DFT results

Task: estimate the binary-encounter-Bethe (BEB) theory on Hartree-Fock orbitals with an ωB97M-V threshold result for gaseous Pt(OH)2 (name: dihydroxoplatinum) (remark: not checked against measurements; its ionization threshold is unsure; Hartree-Fock's electronic state may differ from DFT's; a ground state's spin is unsure).
Answer: electron-impact TICS at 10 eV 0.0144 Å², electron-impact TICS at 12 eV 0.148 Å², electron-impact TICS at 15 eV 0.856 Å², electron-impact TICS at 20 eV 2.59 Å², electron-impact TICS at 30 eV 5.34 Å² and electron-impact TICS at 50 eV 7.83 Å²

Task: estimate the binary-encounter-Bethe (BEB) theory on Hartree-Fock orbitals with an ωB97M-V threshold result for gaseous RuO(OH)2 (name: dihydroxooxoruthenium) (remark: not checked against measurements; Hartree-Fock's electronic state may differ from DFT's; a ground state's spin is unsure).
Answer: electron-impact TICS at 10 eV 0.0137 Å², electron-impact TICS at 12 eV 0.107 Å², electron-impact TICS at 15 eV 0.626 Å², electron-impact TICS at 20 eV 2.22 Å², electron-impact TICS at 30 eV 5.04 Å² and electron-impact TICS at 50 eV 7.75 Å²

Q: What does binary-encounter-Bethe (BEB) theory on Hartree-Fock orbitals with an ωB97M-V threshold give for gaseous SeMe(SiH3) (name: methyl(silyl)selenium) (remark: not checked against measurements)?
A: The electron-impact TICS at 10 eV is 0.339 Å², the electron-impact TICS at 12 eV is 0.984 Å², the electron-impact TICS at 15 eV is 2.52 Å², the electron-impact TICS at 20 eV is 5.32 Å², the electron-impact TICS at 30 eV is 9.01 Å² and the electron-impact TICS at 50 eV is 11.4 Å².

Task: estimate the binary-encounter-Bethe (BEB) theory on Hartree-Fock orbitals with an ωB97M-V threshold result for gaseous LaHCl2 (name: dichlorohydridolanthanum) (remark: not checked against measurements; Hartree-Fock's electronic state may differ from DFT's).
Answer: electron-impact TICS at 10 eV 0.0821 Å², electron-impact TICS at 12 eV 0.530 Å², electron-impact TICS at 15 eV 2.65 Å², electron-impact TICS at 20 eV 5.77 Å², electron-impact TICS at 30 eV 9.22 Å² and electron-impact TICS at 50 eV 11.9 Å²